DFT results

[r2SCAN+U] Ba3Sr5MnTi7O24 (Cm, No. 8): 11 component of the elastic stiffness tensor in Voigt notation = 290 GPa, 12 component of the elastic stiffness tensor in Voigt notation = 55.9 GPa, 13 component of the elastic stiffness tensor in Voigt notation = 104 GPa, 22 component of the elastic stiffness tensor in Voigt notation = 289 GPa, 23 component of the elastic stiffness tensor in Voigt notation = 100 GPa, 33 component of the elastic stiffness tensor in Voigt notation = 210 GPa
[DFT-HSE06] Tl2CrCl5 (P4/mmm, No. 123): calculated bandgap energy = 2.6 eV
[r2SCAN shifted to the HSE06 gap] K2Mg3H8 (C2/m, No. 12): refractive index n for 589 nm light polarised nearly normal to the b–c plane = 1.70, index of refraction at 589 nm for light polarized 8° from the c-axis = 1.72, refractive index along the b axis at 589 nm = 1.75
[DFT-r2SCAN] Ag2TeBr6 (R-3, No. 148): r2SCAN E_g w/o SOC = 2.16 eV
[DFT-r2SCAN] NaGdTiO4 (Pbcm, No. 57): maximum local spin magnetic moment μ_spin within a sphere = 6.83 μ_B, energy difference E_non-AM − E_AM between the most stable non-altermagnetic and altermagnetic orders = -0.2 meV per magnetic atom
[DFT-r2SCAN] La2AgSi (P21/m, No. 11): nearest-neighbour bond length d(Ag–Si) = 2.79 angstrom, nearest-neighbour bond length d(La–Ag) = 3.19 angstrom, nearest-neighbour bond length d(La–Si) = 3.19 angstrom
[r2SCAN+rVV10] Ba2RhGa (R3m, No. 160): per-atom electron population of the occupied Ga(4p) states = 2.4, occupied Ga 4p band centre relative to E_F = -2.24 eV
[DFT-r2SCAN] Cu2NiSnS4 (P1, No. 1): G-modulus = 27.3 GPa, E = 73.1 GPa, Poisson's ratio = 0.34, calculated density = 4.68 g/cc, K = 75.7 GPa, A^U = 1.2
[r2SCAN + spin-orbit coupling] C3H6N8O3 (P21/c, No. 14): r2SCAN E_g w/ SOC = 2.81 eV
[DFT-r2SCAN] monoclinic Eu2SiO4: CBM effective mass = 0.49 m0
[DFT-r2SCAN] Hf4C2BiAs (P-6m2): calculated bandgap energy = 0.0 eV
[r2SCAN+rVV10] MgAu2F8 (C2/m, No. 12): hull distance = 21 meV atom⁻¹, cohesive energy = 3.41 eV/atom, calculated density = 6.42 g/cc, DFT+SOC formation energy = -1.931 eV/atom
[DFT-r2SCAN] Zr2CoAu (Amm2, No. 38): total DOS at the Fermi energy calculated with SOC = 0.41 per eV per atom
[DFT-r2SCAN] Mg5Pt6Au (Immm, No. 71): average Bader volume of Mg = 5.1 Å^3, average Bader volume of Pt = 23.8 Å^3, average Bader volume of Au = 19.0 Å^3
[DFT-r2SCAN] Ba2Pt4CuSn3 (P-4m2): 5d-projected local density of states at the Fermi level per eV per barium atom = 0.49, 5d-projected local density of states at the Fermi level per eV per platinum atom = 0.31, 3d-projected local density of states at the Fermi level per eV per copper atom = 0.14, 5s-projected local density of states at the Fermi level per eV per tin atom = 0.056, 5p-projected local density of states at the Fermi level per eV per tin atom = 0.62
[DFT-r2SCAN] Pd2Ag5 (C2/m, No. 12) (remark: metallic, and in good metals electrons carry most of the heat): Pugh ratio (K/G) = 3.25, longitudinal speed of sound = 4.02 km/s, shear wave velocity = 1.88 km/s, mean sound velocity v_m = 2.12 km/s, Θ_D = 247 K, κ_L,min = 0.67 W/mK